With HSE06, we obtain for tetragonal CuSrO$_{2}$ (under +4.5% shear between [110] and [001]) a D(E) averaged from about 0.2 eV below to about 0.2 eV above E$_{F}$ of 0.140 states/eV per atom, a strain energy of 4.215 meV/atom and a σ$_{shear}$ of 2.278 GPa.
Calculations on orthorhombic Ru$_{7}$Pt intermetallic [Fmm2, #42] with LDA yield a D(E) averaged from about 0.2 eV below to about 0.2 eV above E$_{F}$ of 0.828 states/eV per atom.
With PBEsol, we obtain for hexagonal tantalum ruthenium vanadium nitride (Ta$_{2}$Ru$_{2}$VN$_{5}$) [P$\bar{6}$m2, #187] a D(E) averaged from about 0.2 eV below to about 0.2 eV above E$_{F}$ of 0.633 states/eV per atom.
Calculations on monoclinic Pd$_{5}$Pb intermetallic [C2/m, #12] with LAK yield a D(E) averaged from about 0.2 eV below to about 0.2 eV above E$_{F}$ of 0.542 states/eV per atom.
Calculations on tetragonal Ta$_{3}$ZrW$_{2}$ intermetallic [P4/mmm, #123] (+1% uniaxial deformation along [001]) with WC yield a D(E) averaged from about 0.2 eV below to about 0.2 eV above E$_{F}$ of 0.975 states/eV per atom.
Calculations on hexagonal NbPt$_{3}$ intermetallic [P6$_{3}$/mmc, #194] (constrained to the NbIr$_{3}$ lattice) with OFR2 yield a D(E) averaged from about 0.2 eV below to about 0.2 eV above E$_{F}$ of 0.636 states/eV per atom.
With PBEsol, we obtain for tetragonal MoB ((100)-plane biaxial strain: +1.6%) a D(E) averaged from about 0.2 eV below to about 0.2 eV above E$_{F}$ of 0.346 states/eV per atom, a strain energy of 10.15 meV/atom and an avg. in-plane stress (+ = tension) of 9.745 GPa.
Calculations on orthorhombic GeSi$_{5}$C$_{2}$ [Pmm2, #25] (+3.6% uniaxial deformation along [100]) with LDA yield a D(E) averaged from about 0.2 eV below to about 0.2 eV above E$_{F}$ of 0.102 states/eV per atom, a strain energy of 9.386 meV/atom and a uniaxial stress (tension positive) of 6.266 GPa.